r2SCAN predicts that hexagonal Ta₃GeC₂ (P6₃/mmc, #194) has a shear modulus of elasticity of 114 GPa, a Young modulus of 297 GPa, a Poisson ratio of 0.30, a crystal density of 13.5 g/cm³, a bulk modulus B of 251 GPa and a universal anisotropy factor AU of 0.40.
r2SCAN predicts that orthorhombic SrMg₂Au (Cmcm, #63) has a shear modulus of elasticity of 20.7 GPa, a Young modulus of 52.6 GPa, a Poisson ratio of 0.27, a crystal density of 5.29 g/cm³, a bulk modulus B of 37.6 GPa and a universal anisotropy factor AU of 0.67.
r2SCAN predicts that tetragonal Sc₂PdCu₂ (I4/mmm, #139) has a shear modulus of elasticity of 44.6 GPa, a Young modulus of 119 GPa, a Poisson ratio of 0.33, a crystal density of 6.68 g/cm³, a bulk modulus B of 116 GPa and a universal anisotropy factor AU of 0.48.
r2SCAN gives trigonal Sc₂Ir₃Ga (P-3m1, #164) a shear modulus of elasticity of 98.4 GPa, a Young modulus of 254 GPa, a Poisson ratio of 0.29, a crystal density of 13.1 g/cm³, a bulk modulus B of 200 GPa and a universal anisotropy factor AU of 0.03.